When gaseous WPhF5 (name: pentafluoro(phenyl)tungsten) is calculated with ωB97M-V//ωB97X-D3(BJ) (remark: not checked against measurements), the vertical IE is 9.70 eV, the ionization energy (adiabatic, cation rearranged) is 9.04 eV, the vertical electron affinity is 2.74 eV, the EA (adiabatic) is 3.24 eV and the negative-ion vertical detachment energy is 3.74 eV.
When gaseous Hf(NH2)(NMe2) (name: amido(dimethylamido)hafnium) is calculated with r2SCAN-D4//ωB97X-D3(BJ) (remark: not checked against measurements), the vertical IE is 5.93 eV and the adiabatic ionisation energy is 5.66 eV.